First-principles data

Within PBEsol ΔSCF on r²SCAN+rVV10 geometries, a C atom (in C4O4W; bonded to O and W; one of 3 alike) of the adsorbed product of the step W(CO)5* → W(CO)4* + CO* (earlier: W(CO)6 dissociates at its bond to CO) on adsorbate-free Co (0001) facet (adsorbed at an areal density of 1.19/nm²) (remark: its lab check passed, but had no case like this; the product may have lower forms) is found to have an E<sub>B</sub>(C 1s) (E<sub>F</sub> = 0, calibrated to one experimental line) of 285.55 eV.
Within r²SCAN ΔSCF on r²SCAN+rVV10 geometries, a C atom (in C2H5Zn; bonded to 2 H, C and Zn, and to Si of the surface) of reacted ZnEt2 (split into C2H5Zn (on C and Si) and C2H5 (on Si)) on bare 4H-SiC(11-20) (coverage 0.93 per nm²) (remark: its lab check passed, but had no case like this; other products may be lower) is found to have a binding energy E<sub>b</sub> of the carbon 1s level with respect to the vacuum level of the surface without adsorbates (calibrated to one measured line) of 289.98 eV, a binding energy offset of the carbon 1s photoemission peak from the substrate's own peak of 2.17 eV, a C 1s XPS shift due to initial-state effects, measured from the substrate's own peak of 1.56 eV and a screening component of the substrate-referenced carbon 1s binding-energy shift of 0.61 eV.
A C atom (in a molecule with no bond to the surface; bonded to 3 C and Ru; one of 2 alike) of intact adsorbed Ru(EtCp)2 on surface-hydroxylated (0001) α-Al<sub>2</sub>O<sub>3</sub> (areal density of bridging OH = 15.3 nm⁻²) (adsorbed at an areal density of 0.73/nm²) was studied in HSE06 ΔSCF on r²SCAN+rVV10 geometries (remark: its lab check passed, but had no case like this), where its binding energy E<sub>b</sub> of the carbon 1s level with respect to the vacuum level of the surface without adsorbates (calibrated to one measured line) equals 289.20 eV.
A C atom (in C7H5CoO2; bonded to O and Co) of reacted CoCp(CO)2 (turned into C7H7CoNO2 (with NH2 from the slab, on Hf)) on aminated monoclinic HfO<sub>2</sub>(001) (bridging NH<sub>2</sub>: 3.8 nm⁻², bridging OH: 3.8 nm⁻²) (adsorbed at an areal density of 0.95/nm²) was studied in PBEsol ΔSCF on r²SCAN+rVV10 geometries (remark: its lab check passed, but had no case like this; the surface is metastable, as it has a lower form; other products may be lower; less sure, as electrons probably drifted into a level that the hole pulls down), where its binding energy E<sub>b</sub> of the carbon 1s level with respect to the vacuum level of the surface without adsorbates (calibrated to one measured line) equals 290.61 eV.
A C atom (bonded to H, N and C, and to Pt of the surface; one of 2 alike) of intact adsorbed pyridine on adsorbate-free Pt (111) facet (adsorbed at an areal density of 0.94/nm²) was studied in r²SCAN ΔSCF on r²SCAN+rVV10 geometries (remark: its lab check passed, but had no case like this), where its E<sub>B</sub>(C 1s) (E<sub>F</sub> = 0, calibrated to one experimental line) equals 284.94 eV.
A C atom (bonded to 3 H and N) of intact adsorbed MeNH2 on Ir(111) surface with a 1/4 ML (2×2) oxygen overlayer in fcc hollow sites (adsorbed at an areal density of 0.98/nm²) was studied in PBEsol ΔSCF on r²SCAN+rVV10 geometries (remark: its lab check passed, but had no case like this), where its E<sub>B</sub>(C 1s) (E<sub>F</sub> = 0, calibrated to one experimental line) equals 285.46 eV.
A C atom (in C8H20N2Si; bonded to 2 H, N and C; C-N 1.47 Å, C-C 1.52 Å; one of 2 alike) of reacted SiH2(NEt2)2 (split into C8H20N2Si (on O and Ru) and 2 × H (on Ru)) on O(2×2)/Ru(0001) surface with hcp-site O at 1/4 ML coverage (adsorbed at an areal density of 0.57/nm²) was studied in PBEsol ΔSCF on r²SCAN+rVV10 geometries (remark: its lab check passed, but had no case like this; other products may be lower), where its E<sub>B</sub>(C 1s) (E<sub>F</sub> = 0, calibrated to one experimental line) equals 285.38 eV.
Within HSE06 ΔSCF on r²SCAN+rVV10 geometries, a C atom (in C2H5; bonded to 3 H and C) of reacted AlEt3 (split into C4H10Al (on Ga and O) and C2H5 (on Ga)) on adsorbate-free β-Ga<sub>2</sub>O<sub>3</sub>(010) (adsorbed at an areal density of 0.73/nm²) (remark: its lab check passed, but had no case like this; the surface is metastable, as it has a lower form; other products may be lower) is found to have a binding energy E<sub>b</sub> of the carbon 1s level with respect to the vacuum level of the surface without adsorbates (calibrated to one measured line) of 290.44 eV.
A C atom (bonded to 3 H and C) of intact adsorbed EtSH on clean Cu<sub>2</sub>O(111) (adsorbed at an areal density of 0.81/nm²) was studied in HSE06 ΔSCF on r²SCAN+rVV10 geometries (remark: its lab check passed, but had no case like this; another termination may be more stable; the surface is metastable, as it has a lower form), where its binding energy E<sub>b</sub> of the carbon 1s level with respect to the vacuum level of the surface without adsorbates (calibrated to one measured line) equals 290.55 eV.
A C atom (bonded to 3 H and C) of intact adsorbed EtSH on clean In<sub>0.5</sub>Ga<sub>0.5</sub>As(110) (adsorbed at an areal density of 0.69/nm²) was studied in r²SCAN ΔSCF on r²SCAN+rVV10 geometries (remark: its lab check passed, but had no case like this; the alloy is an ordered stand-in), where its binding energy E<sub>b</sub> of the carbon 1s level with respect to the vacuum level of the surface without adsorbates (calibrated to one measured line) equals 290.21 eV.
Within HSE06 ΔSCF on r²SCAN+rVV10 geometries, a C atom (bonded to 3 H and Pt; C-Pt 2.03 Å) of intact adsorbed Pt(MeCp)Me3 on clean GaAs(110) (adsorbed at an areal density of 0.74/nm²) (remark: its lab check passed, but had no case like this; partly dissociated, with a bond stretched by over 18%; less sure, as electrons probably drifted into a level that the hole pulls down) is found to have a binding energy E<sub>b</sub> of the carbon 1s level with respect to the vacuum level of the surface without adsorbates (calibrated to one measured line) of 289.62 eV.
A C atom (bonded to 2 O and C) of intact adsorbed acetic acid on a-Ta<sub>2</sub>O<sub>5</sub> with OH coverage of 4.7 nm⁻² (adsorbed at an areal density of 0.79/nm²) was studied in r²SCAN ΔSCF on r²SCAN+rVV10 geometries (remark: its lab check passed, but had no case like this; one small patch, and a learned potential made the glass; the surface is metastable, as it has a lower form; at best metastable, as a reacted form is lower; less sure, as electrons probably drifted into a level that the hole pulls down), where its binding energy E<sub>b</sub> of the carbon 1s level with respect to the vacuum level of the surface without adsorbates (calibrated to one measured line) equals 294.18 eV.
Within PBEsol ΔSCF on r²SCAN+rVV10 geometries, a C atom (bonded to 3 H and Al; one of 3 alike) of intact adsorbed AlMe3 on AlN(10-10), with one OH on each top Al and one H on each top N (coverage 1.08 per nm²) (remark: its lab check passed, but had no case like this; the surface is metastable, as it has a lower form) is found to have a binding energy E<sub>b</sub> of the carbon 1s level with respect to the vacuum level of the surface without adsorbates (calibrated to one measured line) of 287.51 eV.
Within r²SCAN ΔSCF on r²SCAN+rVV10 geometries, a C atom (in C11H10Co2O5; bonded to 2 C and 2 Co) of the adsorbed product of the step CCTBA → CO* + C11H10Co2O5* (CCTBA dissociates at its Co-C bond) on bare Al(111) (coverage 0.91 per nm²) (remark: its lab check passed, but had no case like this; the product may have lower forms; a charge-transfer final state, so the main line may lie higher) is found to have an E<sub>B</sub>(C 1s) (E<sub>F</sub> = 0, calibrated to one experimental line) of 284.25 eV.
A C atom (bonded to H, O and 2 C; one of 4 alike) of intact adsorbed Ti(OiPr)4 on clean MgO(100) (adsorbed at an areal density of 0.57/nm²) was studied in PBEsol ΔSCF on r²SCAN+rVV10 geometries (remark: its lab check passed, but had no case like this), where its binding energy E<sub>b</sub> of the carbon 1s level with respect to the vacuum level of the surface without adsorbates (calibrated to one measured line) equals 290.78 eV.
A C atom (in CHO2; bonded to H and 2 O) of the adsorbed product of the step OH* + HCOOH → O2CH* + H2O on hydroxylated rutile SnO2(110), with 4.7 terminal OH and 4.7 bridging OH per nm² (coverage 0.78 per nm²) was studied in PBEsol ΔSCF on r²SCAN+rVV10 geometries (remark: its lab check passed, but had no case like this; the product may have lower forms; less sure, as electrons probably drifted into a level that the hole pulls down), where its binding energy E<sub>b</sub> of the carbon 1s level with respect to the vacuum level of the surface without adsorbates (calibrated to one measured line) equals 293.69 eV.
Within PBEsol ΔSCF on r²SCAN+rVV10 geometries, a C atom (bonded to O and 2 C, and to O of the surface) of intact adsorbed acetylacetone (enol) on bare (111) surface of cubic bixbyite In<sub>2</sub>O<sub>3</sub> (adsorbed at an areal density of 0.56/nm²) (remark: at best metastable, as a reacted form is lower) is found to have a binding energy E<sub>b</sub> of the carbon 1s level with respect to the vacuum level of the surface without adsorbates (calibrated to one measured line) of 292.85 eV.
Within r²SCAN ΔSCF on r²SCAN+rVV10 geometries, a C atom (bonded to 4 F) of intact adsorbed CF4 on bare monoclinic ZrO2(-111) (coverage 0.75 per nm²) (remark: its lab check passed, but had no case like this; less sure, as electrons probably drifted into a level that the hole pulls down) is found to have a binding energy E<sub>b</sub> of the carbon 1s level with respect to the vacuum level of the surface without adsorbates (calibrated to one measured line) of 301.26 eV.
A C atom (in a molecule with no bond to the surface; bonded to 3 H and C; one of 3 alike) of intact adsorbed NEt3 on adsorbate-free Cu (111) facet (adsorbed at an areal density of 1.14/nm²) was studied in PBEsol ΔSCF on r²SCAN+rVV10 geometries (remark: its lab check passed, but had no case like this; the hole is probably overscreened in this small cell; a charge-transfer final state, so the main line may lie higher), where its E<sub>B</sub>(C 1s) (E<sub>F</sub> = 0, calibrated to one experimental line) equals 284.87 eV.
Within PBEsol ΔSCF on r²SCAN+rVV10 geometries, a C atom (in a molecule with no bond to the surface; bonded to 2 H and 2 C; 1.5 Å above the adsorbate-free surface's top heavy atom) of intact adsorbed Ru(EtCp)2 on a-Si<sub>3</sub>N<sub>4</sub> with 4.3 NH<sub>2</sub> sites and 4.3 NH sites per nm² of surface (adsorbed at an areal density of 0.86/nm²) (remark: its lab check passed, but had no case like this; one small patch, and a learned potential made the glass; the surface is metastable, as it has a lower form) is found to have a binding energy E<sub>b</sub> of the carbon 1s level with respect to the vacuum level of the surface without adsorbates (calibrated to one measured line) of 288.98 eV.
Within r²SCAN ΔSCF on r²SCAN+rVV10 geometries, a C atom (in a molecule with no bond to the surface; bonded to 3 H and C; one of 3 alike) of intact adsorbed tBuNH2 on amorphous SiO2 with 4.1 OH per nm² (coverage 0.69 per nm²) (remark: its lab check passed, but had no case like this; one small patch, and a learned potential made the glass; the surface is metastable, as it has a lower form; at best metastable, as a reacted form is lower) is found to have a binding energy E<sub>b</sub> of the carbon 1s level with respect to the vacuum level of the surface without adsorbates (calibrated to one measured line) of 290.04 eV.
Within RPBE ΔSCF on r²SCAN+rVV10 geometries, a C atom (in C11H10Co2O5; bonded to O and Co, and to 3 Mo of the surface; one of 4 alike) of the adsorbed product of the step CCTBA → CO* + C11H10Co2O5* (CCTBA dissociates at its Co-C bond) on adsorbate-free Mo (110) facet (adsorbed at an areal density of 0.89/nm²) (remark: its lab check passed, but had no case like this; the product may have lower forms) is found to have an E<sub>B</sub>(C 1s) (E<sub>F</sub> = 0, calibrated to one experimental line) of 284.69 eV.
A C atom (in C8H13Pt; bonded to H, 2 C and Pt, and to Ta of the surface) of reacted Pt(MeCp)Me3 (split into C8H13Pt (on Ta) and CH3 (on Ta)) on adsorbate-free Ta (110) facet (adsorbed at an areal density of 0.81/nm²) was studied in r²SCAN ΔSCF on r²SCAN+rVV10 geometries (remark: its lab check passed, but had no case like this; other products may be lower), where its E<sub>B</sub>(C 1s) (E<sub>F</sub> = 0, calibrated to one experimental line) equals 284.31 eV.
A C atom (in C9H21O3Ti; bonded to H, O and 2 C; one of 3 alike) of the adsorbed product of the step N-H* + Ti(OiPr)4 → N-Ti(OiPr)3* + iPrOH on TiN(111) with a complete NH monolayer at the would-be N positions (adsorbed at an areal density of 1.08/nm²) was studied in RPBE ΔSCF on r²SCAN+rVV10 geometries (remark: its lab check passed, but had no case like this; an idealized termination; the product may have lower forms; the hole is probably overscreened in this small cell), where its E<sub>B</sub>(C 1s) (E<sub>F</sub> = 0, calibrated to one experimental line) equals 287.70 eV.
Within PBEsol ΔSCF on r²SCAN+rVV10 geometries, a C atom (in C5H5Mg; bonded to H, 2 C and Mg; one of 5 alike) of the adsorbed product of the step MgCp2 → Mg(C5H5)* + C5H5* on p(2×2) asymmetric-dimer reconstruction of clean Si(100) (adsorbed at an areal density of 0.85/nm²) (remark: its lab check passed, but had no case like this; the product may have lower forms) is found to have a binding energy E<sub>b</sub> of the carbon 1s level with respect to the vacuum level of the surface without adsorbates (calibrated to one measured line) of 289.15 eV.
A C atom (bonded to H, O and 2 C) of intact adsorbed iPrOH on clean anatase TiO<sub>2</sub>(101) (adsorbed at an areal density of 0.86/nm²) was studied in r²SCAN ΔSCF on r²SCAN+rVV10 geometries, where its binding energy E<sub>b</sub> of the carbon 1s level with respect to the vacuum level of the surface without adsorbates (calibrated to one measured line) equals 292.10 eV.
A C atom (in C2H2; bonded to H and C, and to Ge of the surface) of reacted C2H2 (inserted into a surface Ge-Si bond) on Si0.5Ge0.5(100)-(2×1), with one H on each dimer atom (coverage 0.82 per nm²) was studied in PBEsol ΔSCF on r²SCAN+rVV10 geometries (remark: one random arrangement of the alloy; other products may be lower; less sure, as electrons probably drifted into a level that the hole pulls down), where its binding energy E<sub>b</sub> of the carbon 1s level with respect to the vacuum level of the surface without adsorbates (calibrated to one measured line) equals 288.57 eV.
A C atom (bonded to 3 F and C; one of 2 alike) of intact adsorbed hexafluoroacetylacetone (enol) on amorphous Si2N2O with 1.7 NH2, 3.4 OH and 3.4 NH per nm² (coverage 0.85 per nm²) was studied in HSE06 ΔSCF on r²SCAN+rVV10 geometries (remark: its lab check passed, but had no case like this; one small patch, and a learned potential made the glass; the surface is metastable, as it has a lower form; at best metastable, as a reacted form is lower), where its binding energy E<sub>b</sub> of the carbon 1s level with respect to the vacuum level of the surface without adsorbates (calibrated to one measured line) equals 297.64 eV.
Within HSE06 ΔSCF on r²SCAN+rVV10 geometries, a C atom (in C4H10AlO; bonded to 3 H and C; one of 2 alike) of the adsorbed product of the step Ge-H* + AlMe2(OiPr) → Ge-AlMe(OiPr)* + CH4 on H/Ge(100)-(2×1) (1 ML, one H per dimer atom) (adsorbed at an areal density of 0.78/nm²) (remark: its lab check passed, but had no case like this; the product may have lower forms) is found to have a binding energy E<sub>b</sub> of the carbon 1s level with respect to the vacuum level of the surface without adsorbates (calibrated to one measured line) of 289.31 eV.
A C atom (bonded to 5 Ti at 2.00 to 2.11 Å; 2.0 Å from the defect's centre; 2.2 Å into the electrode from the electrode's other outer plane) at a Ti vacancy (4.1 Å into the electrode from the electrode's outer plane) in a stack of Ti<sub>3</sub>AlC(001)/m-HfO<sub>2</sub>(001)/Ti<sub>3</sub>AlC(001) stack was studied in PBEsol ΔSCF on r²SCAN geometries (remark: atoms' shifts narrowly missed their lab check; one small model of the interface; the stack's own moments are left out), where its C 1s core-electron binding energy (CEBE) from the Fermi level, with one-line calibration to experiment equals 281.96 eV, its C 1s binding energy shift with respect to the average peak position within the electrode without the defect equals -0.38 eV, its initial-state term of the C 1s XPS chemical shift, measured from the mean peak position within the electrode of the model without the defect equals -0.27 eV and its C 1s final-state shift vs. the mean peak position in the electrode interior in the absence of the defect equals -0.11 eV.
A C atom (in C4H10Al; bonded to 2 H, C and Al; one of 2 alike) of the adsorbed product of the step O-H* + AlEt3 → O-AlEt2* + C2H6 on (0001) face of hexagonal-phase La<sub>2</sub>O<sub>3</sub> after hydroxylation, with OH at an areal density of 10.0 nm⁻² (adsorbed at an areal density of 0.83/nm²) was studied in PBEsol ΔSCF on r²SCAN+rVV10 geometries (remark: its lab check passed, but had no case like this; one of several forms of this termination; the surface is metastable, as it has a lower form; the product may have lower forms; a little less sure, as it converged slowly), where its binding energy E<sub>b</sub> of the carbon 1s level with respect to the vacuum level of the surface without adsorbates (calibrated to one measured line) equals 287.50 eV.
Within HSE06 ΔSCF on r²SCAN+rVV10 geometries, a C atom (bonded to 2 H, O and C) of intact adsorbed EtOH on bare wurtzite ZnO(10-10) (coverage 0.75 per nm²) is found to have a binding energy E<sub>b</sub> of the carbon 1s level with respect to the vacuum level of the surface without adsorbates (calibrated to one measured line) of 292.11 eV.